Simulation summary

DFT (LDA) gives a sheet of Bi2Sb2S3Te3 [P2/m] (3 layers) an electron affinity of 4.96 eV.
hybrid DFT (HSE06) predicts that the (0 1 0) surface of Mg2Ba3As4 [C2/m] (t_film = 4.5 Å) has an electron affinity of 1.88 eV.
hybrid DFT (HSE06) gives the (010) surface of Ga2SSe2 [Cm] (11.3 Å film) an electron affinity of 3.83 eV.
DFT (r2SCAN) gives the (1 0 0) surface of VNa2KSe4 [I-42m] (t_film = 11.2 Å) an electron affinity of 4.60 eV.
DFT-PBEsol gives the (0 1 0) surface of Sn2CaS5 [P-1] (t_film = 12.8 Å) an electron affinity of 5.08 eV.
WC predicts that the (1 0 0) surface of GaNa3I4 [I4/mmm] (t_film = 6.4 Å) has an electron affinity of 2.16 eV.
vdW-DF-C09 gives the (100) surface of LaCuS2 [Pnma] (14.3 Å film) an electron affinity of 3.31 eV.
rev-vdW-DF2 gives a free-standing 2D crystal of BaSeS [Cmcm] (1L) an electron affinity of 3.41 eV.